tetragonal K$_4$PuF$_{10}$ in No. 87 by r2SCAN -> net magnetic moment μ 0.05 Bohr magnetons per atom
rhombohedral LiPF$_6$ (lithium hexafluorophosphate) in No. 148 by r2SCAN -> ab-plane effective electron mass 0.80 m0, electron m* (∥ c) 0.76 m0
monoclinic C$_8$H$_{18}$Cu$_2$I$_2$N$_2$ in No. 14 by r2SCAN+rVV10 -> electron mass 6° off the a-axis 0.93 m0, electron effective mass along b 0.96 m0, electron effective mass m$_e$* at 6° from the (001) normal 3.6 m0
monoclinic Tl$_3$Ca$_2$TaS$_6$ in No. 12 by HSE06 -> theoretical direct gap E$_g$^dir 1.52 eV, theoretical SOC-corrected band gap 1.10 eV, theoretical lowest direct bandgap including spin-orbit interaction 1.35 eV
cubic Hf$_4$Mn$_7$Ge$_6$ in No. 229 by r2SCAN -> unscreened plasma frequency 2.31 eV, RMS Fermi velocity 2.50 ×10⁵ m/s, interconnect figure of merit ρλ 25.3 ×10⁻¹⁶ Ω m², spin polarization P of the electric current 34 %
tetragonal MoFePt$_2$ in No. 139 by r2SCAN -> unscreened Drude plasma energy 3.99 eV, percentage of solar radiation absorbed by an opaque slab 39 %, fraction of daylight transmitted by a 10-nm-thick film 13 %, width of the energy range where the principal components of Re ε differ in sign 0.00 eV, mean ε2 over 800–2500 nm (interband only, no Drude term) 45
monoclinic Tl$_3$Mn$_2$ZrSe$_6$ in No. 12 by r2SCAN+rVV10 -> total DOS at the Fermi energy calculated with SOC 0.30 per eV per atom
orthorhombic HfIr in No. 63 by r2SCAN -> cell volume per atom 17.8 Å3/atom
TlCuHgBr4 in P21/m by r2SCAN+rVV10 -> d$_{NN}$(Cu–Br) 2.39 Å, d$_{NN}$(Hg–Br) 2.55 Å, d$_{NN}$(Tl–Br) 3.34 Å
rhombohedral ordered Rb$_{0.5}$Li$_{0.5}$BBr$_4$ in No. 148 by r2SCAN+rVV10 -> splitting of the top two valence bands 0.00 eV
trigonal Np$_2$AsON in No. 156 by r2SCAN -> net magnetic moment μ 1.20 Bohr magnetons per atom
monoclinic Cs$_2$CaZn$_2$O$_4$ in No. 12 by r2SCAN -> hole effective mass at 13° from the c axis 2.0 m0, hole effective mass along [010] 4.0 m0, hole effective mass at 13° from the a* axis 5.1 m0